Computed values

ScCu2AlO4 (C2/m, no. 12), neutral Al_Sc defect, 32-atom cell, μ_i = μ_i(pure element) / PET-OMAD-S (machine-learned potential) / formation energy 1.24 eV
AuIn2 (Fm-3m), (110) surface, 4.6 Å film / PET-OMAD-S (machine-learned potential) / surface energy 0.67 J/m2